Calculated properties

amorphous SiO2 surface with an OH density of 4.1 nm⁻², tetrakis(dimethylamido)molybdenum adsorbed on a full inhibitor layer of bis(dimethylamino)dimethylsilane (bound by SiMe2(NMe2)2 + H* → SiC4H12N* + C2H7N; 2.1 per nm²), lateral cell area 1.45 nm², under 10 Pa of gas
functional: transition-state theory on r2SCAN+rVV10
remark: not checked against measurements; one patch of a glass that a learned potential made; the slab has a lower form; with estimated vibrations
log10 of the equilibrium fractional coverage by the intact molecule, ignoring reactions (250 °C): -9.3